Calculated properties

The reaction Al* + 3 F* + 3 HNMe2(g) → Al vacancy + Al(NMe2)3(g) + 3 HF(g) at a top Al atom (originally bonded to 5 F) on (011̄2) surface of α-AlF₃ at its pentacoordinate site (1.92 nm^2 surface supercell) was studied in HSE06-D3(BJ)//r²SCAN+rVV10 (remark: r2SCAN+rVV10 missed its lab check on which materials etch), where its overall reaction energy per atom removed equals 8.21 eV.
Within r²SCAN+rVV10, the reaction Hf* + 4 F* + 2 Hacnac(g) → Hf vacancy + HfF2(acnac)2(g) + 2 HF(g) (acnac = 4-iminopent-2-en-2-olate) at a top Hf atom (originally bonded to already come out onto the surface, 6.3 Å from its site, and has 6 F) on fluorinated monoclinic HfO₂(1̄11) surface at a F coverage of 18.3 nm⁻² (rebuilt surface, 1.31 nm² simulation cell) (remark: this method missed its lab check on which materials etch; the surface has many rebuilt forms, and lower ones may exist; the surface is metastable, as it has a lower form) is found to have an overall reaction energy per atom removed of 2.60 eV.
Within rev-vdW-DF2//r²SCAN+rVV10, the reaction Li* + F* + C2H6(g) → Li vacancy + Li(C2H5)(g) + HF(g) at a top Li atom (originally bonded to 5 F) on (100)-oriented LiF surface (1.18 nm^2 surface supercell) (remark: r2SCAN+rVV10 missed its lab check on which materials etch) is found to have an overall reaction energy per atom removed of 6.59 eV.
The reaction Al* + 3 F* + HCOOH(g) → Al vacancy + AlF2(HCOO)(g) + HF(g) at a top Al atom (originally bonded to 3 F and 3 O) on fluorinated α-Al₂O₃(0001) with 10.2 F/nm² (rebuilt surface, 1.37 nm² simulation cell) was studied in rev-vdW-DF2//r²SCAN+rVV10 (remark: r2SCAN+rVV10 missed its lab check on which materials etch; the starting site has a lower form; the surface has many rebuilt forms, and lower ones may exist), where its overall reaction energy per atom removed equals 3.76 eV.
The reaction Zr* + 4 F* + Hdmae(g) → Zr vacancy + ZrF3(dmae)(g) + HF(g) (dmae = 2-dimethylaminoethoxide) at a top Zr atom (originally bonded to 6 F) on (100)-oriented β-ZrF₄ surface (1.54 nm^2 surface supercell) was studied in ωB97M-V//r²SCAN+rVV10 (remark: r2SCAN+rVV10 missed its lab check on which materials etch), where its overall reaction energy per atom removed equals 3.18 eV.
The etch reaction LaCl3(s) + CO(g) → LaCl3(CO)(g) of LaCl₃ in its bulk form in P63/m was studied in rev-vdW-DF2//r²SCAN+rVV10 (remark: only r2SCAN+rVV10 has a lab check's verdict), where its overall reaction energy per atom removed equals 2.69 eV.
Within ωB97M-V//r²SCAN+rVV10, the reaction Zr* + 4 F* + 3 HI(g) → Zr vacancy + ZrFI3(g) + 3 HF(g) at a top Zr atom (originally bonded to already come out onto the surface, 6.4 Å from its site, and has 6 F) on fluorinated monoclinic ZrO₂(1̄11) surface at a F coverage of 18.0 nm⁻² (rebuilt surface, 1.33 nm² simulation cell) (remark: r2SCAN+rVV10 missed its lab check on which materials etch; the surface has many rebuilt forms, and lower ones may exist; the surface is metastable, as it has a lower form) is found to have an overall reaction energy per atom removed of 3.59 eV.
Within HSE06-D3(BJ)//r²SCAN+rVV10, the reaction Ga* + 3 HCOOH(g) → Ga vacancy holding 3 H + Ga(HCOO)3(g) at a top Ga atom (originally bonded to 3 O) on clean β-Ga₂O₃(010) surface (1.37 nm^2 surface supercell) (remark: r2SCAN+rVV10 missed its lab check on which materials etch; the surface is metastable, as it has a lower form) is found to have an overall reaction energy per atom removed of -3.23 eV.